Calculated properties

Cd₆S₅Se in P3m1 | PBEsol+D3(BJ) (remark: doubtful: it includes the strain energy of another functional's geometry) | formation energy: -0.62 eV atom⁻¹
Pt₃V₂Zn in P4/mmm | r2SCAN meta-GGA | formation energy: -0.62 eV atom⁻¹
AsGaLa₂Ni₂ in P-6m2 | DFT (PBEsol) | formation energy: -0.78 eV atom⁻¹
Br₃IPd₂S₂ in Pm | LDA+SOC (remark: doubtful: it includes the strain energy of another functional's geometry) | formation energy: -0.46 eV atom⁻¹